DFT results

* α-quartz SiO2(10-10) with 7.6 vicinal silanols per nm², etch step (*O)3Si(OH) + HF(g) + NH3(g) → (*O)2SiF(OH) + *OH + NH3(g) (HF breaking the Si-O back bond, with NH3 as the proton's relay), 1.31 nm² cell: rev-vdW-DF2//r²SCAN+rVV10 (remark: not checked against measurements; a better way to the gas may need less) desorption energy of the gas-phase product 0.51 eV
* a-InGaZnO4 (cooling rate 3 K/ps), O atom (neighbours Zn at 1.99 Å (which has 4 O), Zn at 2.04 Å (4 O), Zn at 2.08 Å (5 O), In at 2.20 Å (6 O); 2.51 Å from the defect) at interstitial H (charge -1; as H on metal; nearest metals Zn at 1.6 Å, Zn at 1.9 Å, In at 2.5 Å, Zn at 2.7 Å and In at 2.8 Å): LAK on r²SCAN geometries (remark: such values missed their lab check; a learned potential made the glass; usually not the lowest form at this charge; includes a lasting rearrangement of the glass) ¹⁷O quadrupolar coupling constant C_Q 2.37 MHz, quadrupolar asymmetry parameter ηQ 0.76